Computed values

formula & system & functional & remark & result \\
\hline
unmodified AlN (101̄0) surface & ordered monolayer of the sulfonic acid C12H26O3S (R-SO3H → RSO3* + H*, R = dodecyl, H* on a surface anion), 3.24 molecules per nm², 1 per cell & BEEF-vdW on rev-vdW-DF2 geometries & this kind of calculation missed its lab check; such changes were mostly too negative & ΔWF upon coating (vacuum-level offset, band bending not included) -0.60 eV \\
vitreous ZrO₂ & reaction Zr-O + CH3OH → Zr-OCH3 + H-O of one molecule with one Zr-O bond, at one 2.05 Å bond picked as typical, with the attacked Zr bonded to 6 O, and the leaving O to 3 Zr at angles of 99° and 125° to the bond & r2SCAN+rVV10 & this method missed its lab check on reaction energies; a learned potential made the glass; other bonds change too; the search is unsure in glasses with a metal; the molecule splits at another bond first & reaction free energy (25 °C, 1 bar of each gas) 3.00 eV; reaction free energy (400 °C, 1 bar of each gas) 3.79 eV; reaction free energy (900 °C, 1 bar of each gas) 4.81 eV \\
gaseous SiF3(StBu) & name: (tert-butanethiolato)trifluorosilane & G0W0@ωB97X-D3(BJ)//ωB97X-D3(BJ) & - & binding energy of occupied level 13 counted down from the HOMO, degenerate levels counted once 16.6 eV; binding energy of occupied level 14 counted down from the HOMO, degenerate levels counted once 17.1 eV; binding energy of occupied level 15 counted down from the HOMO, degenerate levels counted once 18.1 eV; binding energy of occupied level 16 counted down from the HOMO, degenerate levels counted once 18.7 eV; binding energy of occupied level 17 counted down from the HOMO, degenerate levels counted once 20.0 eV \\
hydroxylated α-Al₂O₃(0001) surface with 15.3 bridging OH groups per nm² & gain peak (mostly the antisymmetric deformation of CH3 bonded to Si) in the infrared difference spectrum (after less before, reacting groups only, field normal to the surface, 20 cm-1 line width) of the step O-H* + O-SiMe2(NMe2)* → (O)2SiMe2* + HNMe2 (earlier: SiMe2(NMe2)2 binds at O-H and loses NMe2 as HNMe2), 1.4 nm² cell & r2SCAN+rVV10 & such values missed their lab check in r2SCAN+rVV10; the product may have lower forms & harmonic wavenumber 1438 1/cm \\